Calculated properties

(001) SrCa₃Rh surface (P1̄), 14.1 Å thick film
functional: r2SCAN+SOC
electronic DOS in a window of about ±0.2 eV centered on the Fermi energy: 0.632 states/eV per atom

V₅Pd (C2/m)
functional: hybrid DFT (HSE06)
electronic DOS in a window of about ±0.4 eV centered on the Fermi energy: 0.653 states/eV per atom

Ni3Al2 (Fdd2), (100) surface, 4.2 Å film
functional: DFT-LDA
electronic DOS in a window of about ±0.2 eV centered on the Fermi energy: 0.908 states/eV per atom

Mn2Hf2ZrS8 (C2)
functional: DFT (r2SCAN)
total magnetic moment per atom: 0.77 μB/atom

In3Ga3P2As4 (P3m1), Si substituting for In (next to 4 P), 1 in 9
functional: DFT (PBEsol)
calculated E_gap (HOMO-LUMO): 0.000 eV

NiCu₂Sn₄ (C2/m)
functional: TM
remark: doubtful: it includes the strain energy of another functional's geometry
formation enthalpy: -0.18 eV/atom

CaMgF4, (001) film, about 8 Å thick (on the ordered crystal's own axes), with H for the outermost F
functional: HSEsol
calculated band gap: 5.62 eV

YScCu₂O₂Se₂ (P4mm), neutral copper-on-selenium antisite (site 2 of 2), 32 atoms/cell
functional: RS-DDH
calculated largest energy gap near the Fermi level: 0.921 eV
calculated E_gap (HOMO-LUMO): 0.000 eV